r2SCAN meta-GGA gives Sr$_2$IO$_6$ (space group P4/mnc) a nearest neighbours (I–O) of 1.86 Å and a nearest neighbours (Sr–O) of 2.61 Å.
r2SCAN meta-GGA gives K$_2$PuO$_4$ (space group I4/mmm) a nearest neighbours (Pu–O) of 1.88 Å and a nearest neighbours (K–O) of 2.71 Å.
r2SCAN+U+rVV10 gives K2CeCuCl8 (space group P-1) a nearest neighbours (Cu–Cl) of 2.21 Å, a nearest neighbours (Ce–Cl) of 2.59 Å and a nearest neighbours (K–Cl) of 3.05 Å.
r2SCAN meta-GGA gives Li$_{13}$Cd$_3$ (space group Amm2) a nearest neighbours (Li–Li) of 2.83 Å and a nearest neighbours (Li–Cd) of 2.92 Å.
r2SCAN+rVV10 predicts that TlCd$_2$InBr$_6$ (space group C2/c) has a nearest neighbours (Cd–Br) of 2.61 Å, a nearest neighbours (In–Br) of 3.18 Å and a nearest neighbours (Tl–Br) of 3.31 Å.
r2SCAN+U gives SrLaMnWO$_6$ (space group I-4) a nearest neighbours (W–O) of 1.90 Å, a nearest neighbours (Mn–O) of 2.10 Å, a nearest neighbours (La–O) of 2.44 Å and a nearest neighbours (Sr–O) of 2.60 Å.
r2SCAN meta-GGA predicts that La6CO3N2 (space group C2/m) has a nearest neighbours (La–N) of 2.55 Å, a nearest neighbours (La–C) of 2.62 Å and a nearest neighbours (La–O) of 2.63 Å.
r2SCAN+rVV10 predicts that K2NaBiCl6 (space group P21/c) has a nearest neighbours (Bi–Cl) of 2.71 Å, a nearest neighbours (Na–Cl) of 2.73 Å and a nearest neighbours (K–Cl) of 3.10 Å.
r2SCAN meta-GGA gives HoZn$_3$P$_3$ (space group P6$_3$/mmc) a nearest neighbours (Zn–P) of 2.29 Å and a nearest neighbours (Ho–P) of 2.82 Å.
r2SCAN meta-GGA gives Sc4FeTe (space group C2/c) a nearest neighbours (Sc–Fe) of 2.63 Å and a nearest neighbours (Sc–Te) of 2.98 Å.
r2SCAN meta-GGA gives Hf$_2$ON$_2$ (space group C2/m) a nearest neighbours (Hf–N) of 2.07 Å and a nearest neighbours (Hf–O) of 2.07 Å.
r2SCAN meta-GGA gives Zr$_2$Co$_3$Pt (space group R-3m) a nearest neighbours (Co–Co) of 2.43 Å, a nearest neighbours (Co–Pt) of 2.62 Å and a nearest neighbours (Zr–Co) of 2.85 Å.
r2SCAN meta-GGA predicts that Ti$_4$SnBi (space group C2/m) has a nearest neighbours (Ti–Ti) of 2.86 Å, a nearest neighbours (Ti–Sn) of 2.91 Å and a nearest neighbours (Ti–Bi) of 2.94 Å.
r2SCAN meta-GGA predicts that WNi6Au (space group P4/mmm) has a nearest neighbours (Ni–Ni) of 2.50 Å, a nearest neighbours (W–Ni) of 2.50 Å and a nearest neighbours (Ni–Au) of 2.56 Å.
r2SCAN+rVV10 gives C20H24 (space group R-3) a nearest neighbours (C–H) of 1.08 Å.
r2SCAN meta-GGA predicts that SrPt$_2$Ge (space group Pnma) has a nearest neighbours (Pt–Ge) of 2.54 Å and a nearest neighbours (Sr–Pt) of 3.03 Å.